Simulation summary

A Zn atom (bonded to 5 O; 2.66 Å from the defect) at interstitial H (charge +1; as a hydroxyl; nearest metals Zn at 2.3 Å, Ga at 2.4 Å, Zn at 2.4 Å, In at 2.6 Å and Zn at 2.7 Å) in a-InGaZnO$_4$ (cooling rate 3 K/ps) was studied in LAK on r2SCAN geometries (remark: such values missed their lab check; a learned potential made the glass), where its ⁶⁷Zn quadrupole coupling constant (C_Q) equals -15.7 MHz.